Computed values

Formula & Symmetry & Theory & Result \\
\hline
Mg2ZnCl6 & P-31m & r²SCAN+rVV10 & energy spacing of the two uppermost valence bands 0.00 eV \\
SnZn₃F₈ & Cm & r²SCAN & distance to the convex hull 102 meV atom⁻¹; atomization energy per atom 3.67 eV/atom; density 4.16 g/cc; spin-orbit-corrected formation energy per atom -2.440 eV/atom \\